Simulation summary

Formula	Symmetry	Case	Method	Remark	Result
trigonal MnCo₆	P3̄m1	-	PBEsol	-	density of states within about 0.4 eV of the Fermi energy 1.205 states/eV per atom; degree of spin polarisation around EF -15.37 %; max. atomic spin moment ms 1.558 Bohr magnetons
trigonal AgLiB₂Si₂	P3̄m1	at p = 3 GPa	MACE-MPA-0 (machine-learned potential)	-	atomic volume 12.9 Å^3/atom
tetragonal In₂Ti₃Sr₃C₂	P4̄m2	with the lattice vectors of Sr₃Hf₃In₂C₂	r2SCAN	-	density of states within about 0.2 eV of the Fermi energy 0.570 states/eV per atom
MoVP2I2	P-6m2	at 1.5 GPa	r2SCAN	doubtful	net magnetization 0.50 Bohr magnetons per atom